Calculated properties

Crystal & Symmetry & Method & low-frequency dielectric constant \\
\hline
Fe4B6O13 & I-42m & r2SCAN+U, with HSE06's ε∞ & 8.4 \\
Cs4MgCd2BeAu4Te8 & C222 & r2SCANh & 12.0 \\
olivine-type LiLuSiO$_4$ & - & r2SCANh & 11.9 \\
NaGdTiMoO$_6$ & P2$_1$ & r2SCAN+U, with HSE06's ε∞ & 39.0 \\